According to r2SCAN+rVV10, AlF3 adsorbed on α-cristobalite SiO2(101) with 4.9 single silanols per nm² (coverage 0.61 per nm², intact) has a shortest Al(adsorbate)-O(surface) bond length of 1.88 Å, a minimum H-bond length, surface O-H···F (H···acceptor distance) of 1.75 Å and a largest Al-F bond length change upon adsorption of 0.044 Å.